Q: What does PBE0-D3(BJ)//ωB97X-D3(BJ) give for the gas-phase dissociative electron attachment e⁻ + CoH(iPr-amd) → CoH⁻ + iPr-amd (iPr-amd: N,N'-diisopropylacetamidinato) (remark: not checked against measurements; a ground state's spin is unsure)?
A: The thermochemical onset at 0 K is 2.92 eV.

Task: estimate the RPBE-D3//r²SCAN+rVV10 result for NO on fluorinated cubic bixbyite In2O3(111) with F_br at 3.4 nm⁻² (adsorbed as the whole molecule, 0.56 per square nanometre) (remark: not checked against measurements; a self-trapped state could be lower; the gap nearly closes, so it's sensitive to the cell and method; a bond of the surface opens).
Answer: binding energy to the surface (negative if bound) -0.20 eV

Task: estimate the transition-state theory on r²SCAN+rVV10 result for the ligand transfer F* + AlH(CH3)2 → H* + AlF(CH3)2, which hands H to a top Al atom (originally bonded to 5 F) on glassy AlF3 (1.39 nm² supercell) (remark: this method missed its lab check on barriers; a higher saddle may lie on the way; one site of one small amorphous model; the barrier may be largely the molecule's release from another site; the products lie above the transition state).
Answer: log10(k/s⁻¹) from the adsorbed state at 150 °C 1.8, log10(k/s⁻¹) from the adsorbed state at 250 °C 3.9 and log10(k/s⁻¹) from the adsorbed state at 350 °C 5.4

Q: What does CCSD(T)//ωB97X-D3(BJ) give for the gas-phase dissociative electron attachment e⁻ + BCl2(NEt2) → BCl2⁻ + NEt2 (remark: not checked against measurements)?
A: The thermochemical onset at 0 K is 3.98 eV.

Task: estimate the HSE06 on r²SCAN geometries result for an O atom (bonded to 1 Ga and 3 Zn; 3.03 Å from the defect) at interstitial H (charge +1; as a hydroxyl; nearest metals Ga at 2.4 Å, Ga at 2.5 Å, Zn at 2.8 Å, Zn at 2.8 Å and Ga at 3.0 Å) in amorphous Ga-Zn mixed oxide with a molar Ga-to-Zn ratio of 1:1 (remark: such values missed their lab check; a learned potential made the glass).
Answer: C_Q(¹⁷O) -2.88 MHz

Task: estimate the HSE06-D3(BJ)//r²SCAN+rVV10 with a CCSD(T) cluster correction result for the reaction O-AlMe2* + MeOH → O-AlMe(OMe)* + CH4 (co-reactant's ligand exchange; following O-H* + AlMe3 → O-AlMe2* + CH4; the grafted Al is bonded to one O and one OH of the surface) on OH-terminated α-cristobalite SiO2(101) with 4.9 OH nm⁻² as single silanols (cell area 1.63 nm²) (remark: not checked against measurements).
Answer: reactant adsorption energy (negative if bound) -0.94 eV, E_rxn (non-interacting reactants to non-interacting products) -1.04 eV, energy change on going from infinitely separated reactants to surface-bound products, before any desorb -1.29 eV and desorption energy of the gaseous byproduct 0.25 eV

Q: What does r²SCAN + T-matrix and Boltzmann transport give for Ti_Al in wurtzite AlN [P6_3mc, No. 186] (defect conc. 1E20/cm3, q = -1, 2 unpaired e⁻, excl. free-carrier scattering) (remark: this method missed its lab check on dopants that give free carriers; the defect's scattering is probably a little low; leaves out scattering by the defect's spin or reorientation)?
A: The ⟨τph-def⁻¹⟩ at 2 THz is 0.83 ns⁻¹, the ⟨τph-def⁻¹⟩ at 3 THz is 15 ns⁻¹, the ⟨τph-def⁻¹⟩ at 4 THz is 130 ns⁻¹, the ⟨τph-def⁻¹⟩ at 6 THz is 170 ns⁻¹, the ⟨τph-def⁻¹⟩ at 8 THz is 100 ns⁻¹ and the ⟨τph-def⁻¹⟩ at 12 THz is 94 ns⁻¹.

Task: estimate the GGA-PBEsol result for zinc blende ZnO with Li on 16.7% of the cation sites and Y on 16.7% of the cation sites (stress-free, one quasi-random Zn32Li8Y8O48 cell) (remark: not checked against measurements).
Answer: cell parameter a 4.617 angstrom

Q: What does ωB97M-V/C-PCM//B3LYP-D4 give for the aqueous cleavage of the Si-O bond of Si(OH)F2-OSiH3 (a cluster model of SiO2) by HF (6 further explicit waters, etchant at 1 mol/L, associative path) (remark: this method missed its lab check)?
A: The G_rel of the reactant complex (RC) at 25 °C, with the infinitely separated reactants set to zero is 30.1 kJ/mol, the Gibbs free energy change at 25 °C from the separated reactants to transition state 1 (Si-F bond-forming step) is 41.9 kJ/mol, the ΔG of the first intermediate (adduct) vs. separated reactants at 25 °C is 9.8 kJ/mol, the ΔG(separated reactants → adduct Int2) at 25 °C is 34.8 kJ/mol, the relative Gibbs energy of TS3 (Si-O scission, 25 °C, separated reactants = 0) is 40.1 kJ/mol and the free energy of the product complex with respect to the isolated reactants at 25 °C is 29.6 kJ/mol.

Q: What does HSE give for the Ti_Si-Be_Si associate in 4H-SiC (lowest-energy configuration for each charge state) (remark: not checked against measurements)?
A: The lowest principal value of the force dipole tensor at defect charge q = -1, Fermi level at the top of the valence band (positive when it dilates the crystal) is 4.5 eV, the P2 (principal elastic dipole components ordered P1 ≤ P2 ≤ P3, positive = expansive), q = -1, EF = E_VBM is 7.4 eV and the maximum eigenvalue of the elastic dipole tensor Pij for q = -1 and EF = E_VBM (positive = expansive) is 8.7 eV.

Task: estimate the PW6B95-D3(BJ) on a saddle from the learned potential OrbMol-v2 result for the gas-phase silylation reaction HfF4 + Si2Cl6 → Hf(SiCl3)F3 + SiCl3F (remark: not checked against measurements; DFT didn't confirm this saddle).
Answer: singlet TS electronic energy with respect to the isolated reactants 115.9 kJ/mol

Task: estimate the LAK on r²SCAN geometries result for an O atom (bonded to 1 In and 2 Ga; 1.94 Å from the defect) at interstitial H (charge -1; as a hydroxyl; nearest metals Ga at 2.3 Å, In at 2.5 Å, In at 2.5 Å, In at 2.8 Å and Ga at 3.1 Å) in amorphous In-Ga mixed oxide with a molar In-to-Ga ratio of 1:2 (remark: such values missed their lab check; a learned potential made the glass; metals trap two of the electrons, and in HSE06 such forms are almost never as stable as charge +1; includes a lasting rearrangement of the glass).
Answer: C_Q(¹⁷O) 4.04 MHz

Task: estimate the RPBE result for V segregated at the Σ5 (210)[001] symmetric tilt grain boundary in bcc Mo (0.89 nm² per solute atom) (remark: the same calculation in r2SCAN missed its lab check).
Answer: energy change on moving the solute from a substitutional site in bulk Mo to the most stable segregation site 0.01 eV

Task: estimate the HSE06 on r²SCAN geometries result for an In atom (neighbours O at 2.09, 2.09, 2.10, 2.12 and 2.27 Å; nearest metal Zn at 3.25 Å; 4.39 Å from the defect) at an O vacancy holding one H (charge 0; as H on metal; the missing O was bonded to 1 In, 2 Ga and 1 Zn; nearest metals Ga at 1.9 Å, Zn at 2.1 Å, Ga at 2.5 Å, In at 2.7 Å and Ga at 3.3 Å) in amorphous In-Ga-Zn oxide (In:Ga:Zn = 2:3:1) (remark: not checked against measurements; a learned potential made the glass; it may ionize in a larger cell; this method's Ga and In couplings were 30 to 70% too small in two measured radicals; the isotropic part lacks core polarization; this form is never the stable one in HSE06).
Answer: isotropic hyperfine interaction with the indium-115 nucleus 334 MHz, weakest principal hyperfine coupling to the indium-115 nucleus 330 MHz, principal hyperfine parameter Aii of ¹¹⁵In (second largest in magnitude) 330 MHz and principal hyperfine parameter Aii of ¹¹⁵In (largest in magnitude) 342 MHz

Task: estimate the r²SCAN result for InN [P6_3mc, No. 186] (wurtzite phase, under uniaxial tensile stress in the [10-10] direction).
Answer: lowest phonon frequency at 16.2% tensile strain (small-supercell wavevectors, translational modes excluded, negative if imaginary) 2.06 THz

Task: estimate the r²SCAN result for a Ga atom (bonded to 4 O at 1.83 to 1.89 Å) (the lower in coupling of 2 such) in amorphous Ga-Zn mixed oxide with a molar Ga-to-Zn ratio of 2:1 (melt-quench model no. 6, without defects) (remark: such values missed their lab check; a learned potential made the glass).
Answer: ⁷¹Ga quadrupolar coupling constant C_Q 9.3 MHz and asymmetry ηQ of the quadrupole coupling tensor 0.75